Relaxed structures from a DFT study of the ligand transfer F* + HCl → Cl* + HF, which hands Cl to a top Al atom (originally bonded to 4 F and 2 O) on amorphous AlOF

They can include metastable forms and reference structures, such as a clean host or a free molecule. Learned potentials proposed many of the starting structures, and made any amorphous part.

A slab (Al36ClF36HO36), relaxed in r2SCAN+rVV10 with the first 50 atoms held:
110
Lattice="11.8 0 0 0 11.8 0 0 0 25" pbc="T T F"
F 10.697 7.894 6
F 9.956 0.698 6.312
F 0.081 10.541 6.388
F 7.578 2.884 6.626
F 10.168 3.12 6.922
Al 11.182 9.065 7.038
F 0.736 4.896 7.112
F 4.406 11.67 7.09
F 0.494 1.266 7.216
F 5.581 4.692 7.21
Al 8.903 1.732 7.39
Al 10.992 11.716 7.613
F 3.149 5.864 7.743
O 7.801 0.434 7.751
O 10.007 10.14 7.834
Al 11.315 3.894 7.93
F 7.989 8.231 7.868
F 2.638 10.022 7.952
Al 6.657 3.512 8.078
O 0.449 8.503 8.326
O 5.63 2.116 8.474
Al 1.987 4.706 8.517
Al 3.735 11.307 8.586
O 10.121 1.186 8.706
Al 4.669 5.369 8.722
Al 6.506 0.613 8.793
F 8.25 3.054 8.789
O 0.904 3.211 8.783
F 10.396 4.955 8.819
Al 1.187 1.349 8.881
O 0.516 11.398 8.9
O 2.969 1.115 9.017
O 3.532 3.892 8.958
O 5.281 7.063 9.12
Al 8.951 9.459 9.069
Al 6.886 7.761 9.151
Al 1.305 9.852 9.228
F 1.041 6.029 9.378
O 5.343 11.234 9.398
Al 4.187 2.355 9.492
O 6.14 4.533 9.494
Al 11.675 7.544 9.806
O 9.956 8.141 9.762
O 7.263 9.385 9.835
O 7.86 6.577 10.014
F 2.766 10.49 10.148
Al 9.255 0.782 10.188
F 3.42 5.972 10.242
F 9.342 10.8 10.253
O 7.462 0.971 10.381
F 0.771 1.443 10.583
O 0.716 8.909 10.714
Al 5.913 10.288 10.812
Al 6.98 5.269 10.89
Al 4.426 7.231 10.887
O 4.864 8.915 10.98
O 4.988 2.064 11.059
Al 9.277 7.071 11.065
O 10.989 6.378 11.156
Al 6.72 2.124 11.524
F 2.461 3.491 11.496
O 10.009 1.243 11.643
F 0.055 3.48 11.699
O 7.499 3.706 11.731
O 5.58 6.08 11.686
F 2.743 1.149 11.987
O 4.7 11.154 11.994
Al 1.209 2.12 12.118
Al 11.64 5.145 12.204
O 3.195 7.783 12.194
Al 3.712 9.607 12.253
O 8.246 5.998 12.357
O 9.182 8.253 12.409
Al 0.585 9.404 12.396
F 6.888 9.898 12.383
Al 4.497 1.062 12.562
O 2.094 10.229 12.846
O 1.405 5.421 12.941
Al 10.561 0.389 13.027
O 10.957 10.314 12.956
O 0.55 0.785 13.11
O 6.333 1.277 13.056
Al 2.84 4.164 13.11
F 10.222 4.568 13.066
Al 8.321 4.433 13.226
F 0.674 7.892 13.234
F 4.109 2.91 13.34
Al 9.259 9.794 13.297
Al 5.439 6.007 13.431
Al 2.35 6.878 13.461
O 8.851 11.51 13.542
F 1.656 2.976 13.706
O 3.77 5.554 13.671
Al 8.19 7.345 13.673
F 4.633 9.327 13.836
F 6.553 4.746 13.933
O 6.356 7.442 13.888
Al 1.857 11.65 13.893
Al 6.397 9.247 14.021
F 3.51 0.485 14.096
F 8.547 2.989 14.129
Al 7.382 0.454 14.218
H 9.604 2.251 14.412
F 10.397 1.624 14.46
O 8.143 9.012 14.461
F 6.354 10.881 14.717
F 2.477 7.482 15.002
Cl 8.944 5.96 15.192
F 1.325 11.226 15.391
F 7.654 1.156 15.681

A slab (Al36ClF36HO36), relaxed in r2SCAN+rVV10 with the first 50 atoms held:
110
Lattice="11.8 0 0 0 11.8 0 0 0 25" pbc="T T F"
F 10.697 7.894 6
F 9.956 0.698 6.312
F 0.081 10.541 6.388
F 7.578 2.884 6.626
F 10.168 3.12 6.922
Al 11.182 9.065 7.038
F 0.736 4.896 7.112
F 4.406 11.67 7.09
F 0.494 1.266 7.216
F 5.581 4.692 7.21
Al 8.903 1.732 7.39
Al 10.992 11.716 7.613
F 3.149 5.864 7.743
O 7.801 0.434 7.751
O 10.007 10.14 7.834
Al 11.315 3.894 7.93
F 7.989 8.231 7.868
F 2.638 10.022 7.952
Al 6.657 3.512 8.078
O 0.449 8.503 8.326
O 5.63 2.116 8.474
Al 1.987 4.706 8.517
Al 3.735 11.307 8.586
O 10.121 1.186 8.706
Al 4.669 5.369 8.722
Al 6.506 0.613 8.793
F 8.25 3.054 8.789
O 0.904 3.211 8.783
F 10.396 4.955 8.819
Al 1.187 1.349 8.881
O 0.516 11.398 8.9
O 2.969 1.115 9.017
O 3.532 3.892 8.958
O 5.281 7.063 9.12
Al 8.951 9.459 9.069
Al 6.886 7.761 9.151
Al 1.305 9.852 9.228
F 1.041 6.029 9.378
O 5.343 11.234 9.398
Al 4.187 2.355 9.492
O 6.14 4.533 9.494
Al 11.675 7.544 9.806
O 9.956 8.141 9.762
O 7.263 9.385 9.835
O 7.86 6.577 10.014
F 2.766 10.49 10.148
Al 9.255 0.782 10.188
F 3.42 5.972 10.242
F 9.342 10.8 10.253
O 7.462 0.971 10.381
F 0.794 1.452 10.59
O 0.726 8.906 10.717
Al 5.921 10.279 10.81
Al 6.999 5.256 10.901
Al 4.438 7.223 10.887
O 4.866 8.909 10.977
O 4.965 2.043 11.071
O 11 6.384 11.149
Al 9.277 7.048 11.054
Al 6.722 2.131 11.524
F 2.411 3.425 11.512
O 10.027 1.203 11.652
F 11.772 3.516 11.721
O 7.484 3.699 11.73
O 5.578 6.066 11.684
O 4.711 11.143 11.991
Al 1.109 2.17 12.127
F 2.674 1.08 12.157
Al 11.632 5.192 12.247
O 3.212 7.778 12.212
O 8.249 5.947 12.298
Al 3.737 9.589 12.269
O 9.19 8.198 12.426
Al 0.605 9.387 12.401
F 6.902 9.845 12.385
Al 4.548 1.043 12.587
O 2.108 10.238 12.848
O 1.428 5.418 12.928
Al 10.538 0.305 13.026
O 10.958 10.263 12.966
O 0.483 0.817 13.107
O 6.345 1.275 13.054
Al 2.829 4.149 13.115
F 10.291 4.741 13.238
F 0.694 7.88 13.245
F 4.085 2.897 13.345
Al 8.328 4.424 13.286
Al 9.255 9.735 13.312
Al 5.44 5.979 13.428
Al 2.377 6.861 13.472
O 8.838 11.467 13.514
F 1.618 2.984 13.725
O 3.77 5.534 13.679
Al 8.18 7.256 13.659
Al 1.961 11.776 13.724
F 4.66 9.323 13.849
F 6.532 4.719 13.942
O 6.356 7.413 13.887
F 8.615 2.946 14.032
Al 6.429 9.219 14.033
F 3.647 0.451 14.13
Al 7.425 0.5 14.219
O 8.173 8.922 14.488
F 8.636 5.914 14.683
F 6.422 10.866 14.694
F 2.483 7.468 15.015
F 1.447 11.494 15.315
H 0.084 0.362 15.594
Cl 10.649 0.876 15.552
F 7.618 1.137 15.721
